crystal & system & functional & remark & result \\
\hline
molybdenum at the coincidence-lattice interface of rhodium (111) with the tantalum-terminated (0001) face of WC-type TaN & 1.00 nm² of interface per solute atom, surface cell ratio 16:13, relative rotation 13.9°, residual TaN strain 1.5% / 1.5% & RPBE & the same calculation in r2SCAN missed its lab check; an idealized interface, with no sites tried inside the TaN; the conductor would break within itself first & Rice-Wang change in work of separation per solute atom, solute on the Rh fracture surface (negative if embrittling) -0.44 eV \\
Zn at the coincidence interface of Cu(111) with Ti(0001) & one solute atom per 0.66 nm², matched at 4:3 surface cells, rotated by 30°, Ti strained by -0.6% and -0.6% & DFT (PBEsol) & the same calculation in r2SCAN missed its lab check; an idealized interface, with no sites tried inside the Ti; the conductor would break within itself first & Rice-Wang change in work of separation per solute atom, solute on the Cu fracture surface (negative if embrittling) -0.24 eV \\
interstitial B at the Σ3 (112)[1-10] symmetric tilt grain boundary in fluorite CoSi2 & one solute atom per 1.04 nm² & RPBE & not checked against measurements; it's nearly two separate defects in one place; the fracture surfaces are metastable & Rice-Wang change in cleavage work per impurity atom (negative when embrittling), impurity at its minimum-energy site on either cleaved surface -1.02 eV \\
substitutional Sb on Si sites at the MoSi2(110)/TaN(0001) interface (tetragonal MoSi2, Ta-terminated WC-type TaN) & 0.71 nm² of interface per solute atom, surface cell ratio 4:9, relative rotation 0.1°, residual TaN strain 2.8% / 2.5% & r2SCAN meta-GGA & this method missed its lab check; an idealized interface, with no sites tried inside the TaN; the host has moments that may be an artifact; the conductor would break within itself first & solute-induced change in the work of separation per solute atom in the Rice-Wang model, solute on the TaN side after fracture (negative = embrittling) -3.37 eV; change in work of separation per unit area, solute on the TaN fracture surface -0.76 J/m^2 \\
manganese substituting for nickel at the Σ5 (210)[001] symmetric tilt grain boundary in fluorite NiSi2 & one solute per 1.30 nm² of boundary area & DFT (PBEsol) & not checked against measurements; the cut leaves faces that lie above the crystal's plain ones & Rice-Wang change in cleavage work per impurity atom (negative when embrittling), impurity at its minimum-energy site on either cleaved surface 1.38 eV \\
Ir solute atom at the Σ9 (221) symmetric tilt grain boundary about the [1-10] axis in body-centred cubic Mo & one solute per 0.89 nm² of boundary area & DFT (PBEsol) & only its sign in r2SCAN was checked against measurements & Rice-Wang change in cleavage work per impurity atom (negative when embrittling), impurity at its minimum-energy site on either cleaved surface 0.62 eV \\
Ta substituting for Al at the Σ3 (111)[1-10] symmetric tilt grain boundary in IrAl with the CsCl structure & one solute per 0.62 nm² of boundary area & r2SCAN meta-GGA & not checked against measurements; the fracture surfaces are metastable & solute-induced change in the work of separation per solute atom in the Rice-Wang model, solute staying where cleavage leaves it (negative = embrittling) 1.41 eV; change in work of separation per unit area (solute left in its as-cleaved position) 0.36 J/m^2; surface segregation energy from a substitutional site in bulk IrAl, solute left at its as-cleaved site (negative if bound) -0.93 eV \\
Be solute at the Σ3 (111)[1-10] STGB in fcc Cu & one solute per 0.66 nm² of boundary area & DFT (PBEsol) & only its sign in r2SCAN was checked against measurements & Rice-Wang change in cleavage work per impurity atom (negative when embrittling), impurity at its minimum-energy site on either cleaved surface 0.01 eV \\
Mn in place of Si at the coincidence-lattice heterointerface of C54 TiSi2(001) and Ti-terminated TiN(111) & one solute in every 1.38 nm², 7:19 surface cells coincident, 4.2° twist, TiN lattice strained by -3.1% and -3.6%, axes ordered from a (shortest) to c (longest) & DFT (PBEsol) & the same calculation in r2SCAN missed its lab check; an idealized interface, with no sites tried inside the TiN; may depend strongly on the coverage; the host has moments that may be an artifact; the interface was relaxed in a higher electronic state; the conductor would break within itself first & solute-induced change in the work of separation per solute atom in the Rice-Wang model, solute on the TiN side after fracture (negative = embrittling) 1.82 eV \\
manganese at the coincidence-lattice interface between the (111) face of Ir and the (0001) face of Ti & 1 solute per 1.02 nm², 16:13 surface unit cell match, twist angle 13.9°, Ti strain 2.7% and 2.7% & RPBE & the same calculation in r2SCAN missed its lab check; an idealized interface, with no sites tried inside the Ti; the interface's composition is only metastable; a lower structure may exist; the conductor would break within itself first & Rice-Wang change in work of separation per solute atom, solute on the Ir fracture surface (negative if embrittling) -0.01 eV \\
substitutional Mn on the Co site at the coincidence-site-lattice interface between Si-terminated CoSi2(111) and bilayer graphene & 1 solute per 1.10 nm², 3:7 surface-cell coincidence, twist 10.9°, graphene strain 0.1% and 0.1% & RPBE+D4 & the same calculation in r2SCAN missed its lab check; an idealized interface, with no sites tried inside the graphene & solute-induced change in the work of separation per solute atom in the Rice-Wang model, solute on the CoSi2 side after fracture (negative = embrittling) 0.05 eV \\
B substituting for Si at the coincidence interface of tetragonal MoSi2(110) with O-terminated α-quartz SiO2(0001) & 1.59 nm² of interface per solute atom, surface cell ratio 9:7, relative rotation 19°, residual SiO2 strain 4.4% / 4% & RPBE & the same calculation in r2SCAN missed its lab check; an idealized interface, with no sites tried inside the SiO2; the partner has distorted; the fracture surfaces are metastable; a lower, rearranged form isn't counted; the conductor would break within itself first; the bare oxygen-rich face may have a lower form & solute-induced change in the work of separation per solute atom in the Rice-Wang model, solute on the MoSi2 side after fracture (negative = embrittling) 0.54 eV \\
Br at the Cu(111)/TiN(111) coincidence interface with N-terminated TiN & 0.66 nm² of interface per solute atom, surface cell ratio 4:3, relative rotation 30°, residual TiN strain -2.4% / -2.4% & RPBE & the same calculation in r2SCAN missed its lab check; an idealized interface, with no sites tried inside the TiN & solute-induced change in the work of separation per solute atom in the Rice-Wang model, solute on the TiN side after fracture (negative = embrittling) -3.30 eV \\
Cl substituting for N at the Σ5 (210)[001] symmetric tilt grain boundary in rock-salt TiN & one solute atom per 0.80 nm² & RPBE & not checked against measurements & solute-induced change in the work of separation per solute atom in the Rice-Wang model, solute staying where cleavage leaves it (negative = embrittling) -1.55 eV \\
P_Mo at the coincidence interface of tetragonal MoSi2(110) with elemental Ru(0001) & 1 solute per 1.24 nm², 7:19 surface unit cell match, twist angle 4.2°, Ru strain 1.6% and 1.3% & RPBE & the same calculation in r2SCAN missed its lab check; an idealized interface, with no sites tried inside the Ru; the conductor would break within itself first & solute-induced change in the work of separation per solute atom in the Rice-Wang model, solute on the MoSi2 side after fracture (negative = embrittling) -1.10 eV \\
Ag at the coincidence interface of Mo(110) with N-terminated wurtzite AlN(000-1) & one solute atom per 0.84 nm², matched at 6:5 surface cells, rotated by 19.5°, AlN strained by 1.4% and -0.6% & DFT (PBEsol) & the same calculation in r2SCAN missed its lab check; an idealized interface, with no sites tried inside the AlN; includes a transfer of charge that parted faces wouldn't have & solute-induced change in the work of separation per solute atom in the Rice-Wang model, solute on the AlN side after fracture (negative = embrittling) -0.98 eV \\
Y at the Cu(111)/Ta2N(0001) coincidence interface (trigonal Ta2N, Ta-terminated) & 0.72 nm² of interface per solute atom, surface cell ratio 13:9, relative rotation 13.9°, residual Ta2N strain -1.2% / -1.2% & r2SCAN meta-GGA & this method missed its lab check; an idealized interface, with no sites tried inside the Ta2N; the conductor would break within itself first & solute-induced change in the work of separation per solute atom in the Rice-Wang model, solute on the Ta2N side after fracture (negative = embrittling) -1.40 eV; change in work of separation per unit area, solute on the Ta2N fracture surface -0.31 J/m^2 \\
Zr substituting for Rh at the Σ3 (111)[1-10] symmetric tilt grain boundary in RhAl with the CsCl structure & one solute per 0.61 nm² of boundary area & DFT (PBEsol) & not checked against measurements; the fracture surfaces are metastable & Rice-Wang change in cleavage work per impurity atom (negative when embrittling), impurity at its minimum-energy site on either cleaved surface -0.51 eV \\
ruthenium on W sites in the tetragonal WSi2(110) / N-terminated TiN(111) coincidence interface & 0.71 nm² of interface per solute atom, surface cell ratio 4:9, relative rotation 0.2°, residual TiN strain 1.2% / 0.4% & r2SCAN meta-GGA & this method missed its lab check; an idealized interface, with no sites tried inside the TiN; the fracture surfaces are metastable & solute-induced change in the work of separation per solute atom in the Rice-Wang model, solute on the WSi2 side after fracture (negative = embrittling) -0.25 eV; change in work of separation per unit area, solute on the WSi2 fracture surface -0.06 J/m^2 \\
interstitial B at the metastable form of the Σ5 (310)[001] symmetric tilt grain boundary in θ-CuAl2 & one solute per 0.91 nm² of boundary area & RPBE & not checked against measurements; on the faces it's nearly two separate defects; the fracture surfaces are metastable & Rice-Wang change in cleavage work per impurity atom (negative when embrittling), impurity at its minimum-energy site on either cleaved surface -0.05 eV \\
Cu_Si at the coincidence interface of tetragonal MoSi2(110) with elemental Ti(0001) & 1 solute per 0.71 nm², 4:9 surface unit cell match, twist angle 0.1°, Ti strain 2.8% and 2.5% & r2SCAN meta-GGA & this method missed its lab check; an idealized interface, with no sites tried inside the Ti; a lower structure may exist; a lower, rearranged form isn't counted; the conductor would break within itself first & solute-induced change in the work of separation per solute atom in the Rice-Wang model, solute on the MoSi2 side after fracture (negative = embrittling) -0.96 eV; change in work of separation per unit area, solute on the MoSi2 fracture surface -0.22 J/m^2 \\
Si substituting for Al at the coincidence interface of IrAl(110) with O-terminated α-quartz SiO2(0001) & one solute atom per 1.27 nm², matched at 10:6 surface cells, rotated by 0°, SiO2 strained by 1.4% and -0.6% & RPBE & the same calculation in r2SCAN missed its lab check; an idealized interface, with no sites tried inside the SiO2; the partner has distorted; the conductor would break within itself first; the fracture surfaces are metastable; the bare oxygen-rich face may have a lower form & solute-induced change in the work of separation per solute atom in the Rice-Wang model, solute on the IrAl side after fracture (negative = embrittling) -0.51 eV \\
Zn solute at the Ru(0001)∥BLG coincidence-lattice interface & 1 solute per 0.82 nm², 13:16 surface-cell coincidence, twist 13.9°, graphene strain -1% and -1% & RPBE+D4 & the same calculation in r2SCAN missed its lab check; an idealized interface, with no sites tried inside the graphene; its dispersion energy is unsure; its electronic state is unsure & Rice-Wang change in work of separation per solute atom, solute on the Ru fracture surface (negative if embrittling) -0.10 eV \\
Mn substituted at Cu sites of the θ-CuAl2(001)/TiN(001) coincidence interface, Al-terminated on the θ-CuAl2 side & 0.72 nm² of interface per solute atom, surface cell ratio 1:4, relative rotation 0°, residual TiN strain 0.3% / 0.3% & RPBE & the same calculation in r2SCAN missed its lab check; an idealized interface, with no sites tried inside the TiN & solute-induced change in the work of separation per solute atom in the Rice-Wang model, solute on the TiN side after fracture (negative = embrittling) 3.37 eV \\
B segregant at the Al-terminated Cu(111)/α-Al2O3(0001) coincidence interface & 0.72 nm² of interface per solute atom, surface cell ratio 13:4, relative rotation 13.9°, residual Al2O3 strain -4.2% / -4.2% & RPBE & the same calculation in r2SCAN missed its lab check; an idealized interface, with no sites tried inside the Al2O3; the cell's two interfaces act on each other across the thin layer; a lower, rearranged form isn't counted; the fracture surfaces are metastable & Rice-Wang change in work of separation per solute atom, solute on the Cu fracture surface (negative if embrittling) 1.25 eV \\
Zr in place of Hf at the (011) twin boundary in m-HfO2 & charge state 0, single solute atom in a 1.13 nm² boundary cell & r2SCAN meta-GGA & not checked against measurements; the cut leaves faces that lie above the crystal's plain ones & Rice-Wang change in cleavage work per impurity atom (negative when embrittling), impurity at its minimum-energy site on either cleaved surface -0.13 eV; change in work of separation per unit area (solute at its most stable site on either fracture surface) -0.02 J/m^2; solute segregation energy to the free surface of HfO2, substitutional bulk reference, most favourable site on either fracture surface (negative favours segregation) -0.21 eV \\
gallium at the coincidence interface of copper (111) with silicon-terminated 3C-SiC(111) & 0.72 nm² of interface per solute atom, surface cell ratio 13:9, relative rotation 13.9°, residual SiC strain -1.4% / -1.4% & DFT (PBEsol) & the same calculation in r2SCAN missed its lab check; an idealized interface, with no sites tried inside the SiC; the conductor would break within itself first & Rice-Wang change in work of separation per solute atom, solute on the Cu fracture surface (negative if embrittling) -0.47 eV \\
Ag substituting for Al at the Σ3 (111)[1-10] symmetric tilt grain boundary in CsCl-type NiAl & one solute atom per 0.57 nm² & RPBE & not checked against measurements; the fracture surfaces are metastable & Rice-Wang change in cleavage work per impurity atom (negative when embrittling), impurity at its minimum-energy site on either cleaved surface -0.72 eV \\
C on the Si site at the tetragonal MoSi2(110)‖bcc Ta(110) coincidence interface & 1 solute per 1.06 nm², 3:7 surface unit cell match, twist angle 24.7°, Ta strain 1.4% and -3.1% & RPBE & the same calculation in r2SCAN missed its lab check; an idealized interface, with no sites tried inside the Ta; the conductor would break within itself first & solute-induced change in the work of separation per solute atom in the Rice-Wang model, solute on the MoSi2 side after fracture (negative = embrittling) 0.25 eV \\
Sn solute at the Σ5(210)[001] STGB in bcc W & one solute per 0.90 nm² of boundary area & r2SCAN meta-GGA & only its sign was checked against measurements & Rice-Wang change in cleavage work per impurity atom (negative when embrittling), impurity at its minimum-energy site on either cleaved surface -2.86 eV; change in work of separation per unit area (solute at its most stable site on either fracture surface) -0.51 J/m^2 \\
NiSi2(111)/α-quartz SiO2(0001) coincidence interface with Si and O terminations respectively, Al on a Si site & 0.88 nm² of interface per solute atom, surface cell ratio 7:4, relative rotation 19.1°, residual SiO2 strain 2.4% / 2.4% & RPBE & the same calculation in r2SCAN missed its lab check; an idealized interface, with no sites tried inside the SiO2; the partner has distorted; the conductor would break within itself first; the bare oxygen-rich face may have a lower form & solute-induced change in the work of separation per solute atom in the Rice-Wang model, solute on the NiSi2 side after fracture (negative = embrittling) 0.66 eV \\
Mn substituting for Ir at the coincidence interface of IrAl(110) with Ta-terminated WC-type TaN(0001) & one solute atom per 1.14 nm², matched at 9:16 surface cells, rotated by 5.9°, TaN strained by -0.4% and -4.2% & RPBE & the same calculation in r2SCAN missed its lab check; an idealized interface, with no sites tried inside the TaN; the conductor would break within itself first & solute-induced change in the work of separation per solute atom in the Rice-Wang model, solute on the TaN side after fracture (negative = embrittling) 0.52 eV \\